{"formula": "ScReC2", "sg": "P6_3/mmc", "case": "(10-14) slab", "xc": "r²SCAN", "E_surf [J m⁻²]": 2.65}
{"formula": "MgGaAlO4", "sg": "Imma", "case": "(121) slab", "xc": "r²SCAN", "remark": "may be polar", "E_surf [J m⁻²]": 1.80}
{"formula": "ordered Ge0.2Si0.8C", "sg": "P6_3mc", "case": "(10-10) slab", "xc": "r²SCAN+rVV10", "E_surf [J m⁻²]": 2.67}
{"formula": "ReAu11Bi6Sb12Te6", "sg": "P-3", "case": "(10-12) slab", "xc": "r²SCAN", "remark": "perhaps lowered by a distortion", "E_surf [J m⁻²]": 0.40}
{"formula": "TaSe2", "sg": "P-6m2", "case": "(0001) slab", "xc": "r²SCAN+rVV10", "E_surf [J m⁻²]": 0.19}
{"formula": "InSbO4", "sg": "P2/c", "case": "(010) slab", "xc": "r²SCAN", "E_surf [J m⁻²]": 1.17}
{"formula": "xenotime YPO4", "sg": "I4_1/amd", "case": "(310) slab", "xc": "r²SCAN", "E_surf [J m⁻²]": 0.94}
{"formula": "Zr3TaN2", "sg": "Cmcm", "case": "(201) slab", "xc": "r²SCAN", "E_surf [J m⁻²]": 2.29}
{"formula": "SrGe4O9", "sg": "P321", "case": "(10-10) slab", "xc": "r²SCAN", "E_surf [J m⁻²]": 1.15}
{"formula": "Mg3Ta4O12F2", "sg": "P2_1/c", "case": "(010) slab", "xc": "r²SCAN", "E_surf [J m⁻²]": 1.26}
{"formula": "TiTa4Re4Os", "sg": "R-3m", "case": "(0001) surface", "xc": "r²SCAN", "E_surf [J m⁻²]": 3.64}
{"formula": "V6Ni16Si7", "sg": "Fm-3m", "case": "(111) slab", "xc": "r²SCAN", "E_surf [J m⁻²]": 2.26}
{"formula": "KNbSe2", "sg": "Cm", "case": "(010) slab", "xc": "r²SCAN+rVV10", "E_surf [J m⁻²]": 0.48}
{"formula": "Cs12Zn5GeSe12", "sg": "P1", "case": "(011) slab", "xc": "r²SCAN+rVV10", "remark": "perhaps lowered by a distortion", "E_surf [J m⁻²]": 0.30}
{"formula": "V32N3", "sg": "P2/m", "case": "(201) slab", "xc": "r²SCAN", "E_surf [J m⁻²]": 2.92}
{"formula": "C14 ZrAl2", "sg": "P63/mmc", "case": "(10-12) surface", "xc": "r²SCAN", "E_surf [J m⁻²]": 1.93}